- C diffusion along the Σ5 (001) twist grain boundary in fcc Rh: PBEsol (remark: the same calculation in r2SCAN missed its lab check) segregation energy from its most stable site in bulk Rh (negative if bound) -0.63 eV